formula	symmetry	theory	onset of direct absorption at 1 per μm [eV]	calculated onset above band gap [eV]	onset of direct absorption at 10 per μm [eV]	direct absorption at 589 nm [per μm]	efficiency of an ideal solar cell 0.5 μm thick by direct absorption [%]
GaBa₃O₄F	I4/mcm	r2SCAN shifted to the HSE06 gap	5.87	0.20	6.27	0.00	0.0
K₅AtCl₄	R-3m	r2SCAN shifted to the HSE06 gap+SOC	3.96	0.96	5.42	0.00	2.0